Computed values

DFT-HSE06 gives KLi₂(OH)₃ (space group P2₁/m, no. 11) a computed minimum direct band gap of 6.62 eV and a computed band gap including spin-orbit coupling of 6.62 eV.

r2SCAN+rVV10 gives SrLa2InO (space group P4/mmm) a real part of the dielectric constant at a wavelength of 633 nm of -4.6 and an optical dielectric constant (imaginary part, 633 nm) of 16.

DFT-r2SCAN predicts that CsLiMo₃O₁₀ (space group Pnma, no. 62) has an electron DOS mass m_de of 9.3 m_e, a CB effective density of states at 300 K of 7.1e+20 per cm³, an energy offset of the second conduction band from the first of 0.00 eV, a hole effective mass m_h* of 6.3 m_e, a hole DOS effective mass of 7.0 m_e and an effective density of states in the valence band at 300 K of 4.6e+20 per cm³.

DFT-r2SCAN predicts that FeAl₅ (space group I4/mcm, no. 140) has a largest spin magnetic moment in an atom-centered sphere of 1.28 Bohr magnetons.

DFT-r2SCAN predicts that Na₂ZnPd₂O₆ (space group C2/m, no. 12) has a mean atomic volume of 12 Å³ per atom.

DFT-r2SCAN gives Mg2PdPt (space group Cmmm) an absorption cross section per particle volume (C_abs/V) for a small sphere immersed in water, 400 to 700 nm of 21 μm²/μm³ and an absorption cross section per particle volume (C_abs/V) for a small sphere immersed in water, 700 to 1350 nm of 4.1 μm²/μm³.

DFT-r2SCAN gives GdSn₃ (space group Pm3̄m, no. 221) a Gd spin moment magnitude (with SOC) of 7.10 Bohr magnetons.

DFT-r2SCAN gives La2Pt4SnGe3 (space group P-4m2) an interband imaginary permittivity ε″ at 0.5 eV of 56, an interband imaginary permittivity ε″ at 0.75 eV of 37, an interband imaginary permittivity ε″ at 1 eV of 27, an interband imaginary permittivity ε″ at 1.25 eV of 21, an interband imaginary permittivity ε″ at 1.5 eV of 18 and an interband imaginary permittivity ε″ at 2 eV of 13.